Computed values

* anti-ThCr2Si2-type Gd$_{2}$BiO$_{2}$, +2% biaxial (001) strain at constant perpendicular cell length: CHGNet 0.3.0 (machine-learned potential) energy relative to the unstrained cell 7.811 meV/atom, mean in-plane stress, positive in tension 2.845 GPa
* Mn$_{2}$CoPtNi$_{2}$ (space group P4mm): HSE net magnetic moment 1.95 μB/atom
* Ga$_{2}$Al$_{5}$As$_{7}$ (space group R3m): PET-OMat-S (machine-learned potential) shear modulus (Hill average) 39.83 GPa, Young's modulus (Hill average) 99.11 GPa, Poisson's ratio (Hill average) 0.244, Vickers hardness (empirical estimate) 6.014 GPa, longitudinal speed of sound in a polycrystal 5.417 km/s, transverse speed of sound in a polycrystal 3.151 km/s
* MgCd$_{4}$S$_{4}$Te (space group I$\bar{4}$m2): r²SCAN lattice constant a 4.253 Å, lattice constant c 29.44 Å, density 4.553 g/cm³, mean distance to the nearest neighbour 2.558 Å
* BaPbTi$_{2}$O$_{6}$ (space group Amm2): GGA-PBEsol volume 12.5 Å³/atom
* Ba$_{3}$HfTi$_{2}$O$_{9}$ (space group Amm2): HSE theoretical smallest direct gap 4.253 eV
* NbVN2 (space group Imm2): r²SCAN lattice constant a 2.865 Å, lattice constant b 5.526 Å, lattice constant c 4.936 Å, density 7.303 g/cm³, mean distance to the nearest neighbour 2.131 Å
* Ca$_{2}$CdH$_{6}$ (space group I4/mmm): r²SCAN volume 11.4 Å³/atom
* VMn4Mo5 (space group P4/mmm): r²SCAN (remark: doubtful: a missing or small moment may come from starting with too little spin, or none) density of states within about 0.2 eV of the Fermi level 0.960 states/eV per atom, shear modulus (Hill average) 95.64 GPa, Young's modulus (Hill average) 256.9 GPa, elastic constant C11 402.9 GPa, elastic constant C12 210.9 GPa, elastic constant C13 204.0 GPa
* C$_{10}$H$_{4}$Br$_{2}$N$_{4}$S$_{4}$ (space group P2$_{1}$/c), under 2 GPa pressure: DD-RSH-CAM theoretical smallest direct gap 2.621 eV
* WCrO6 (space group P4/nmm), at 10 GPa: r²SCAN density of states within about 0.4 eV of the Fermi level 0.120 states/eV per atom
* CsCoC4O4 (space group I-4): GGA-PBEsol volume 18.8 Å³/atom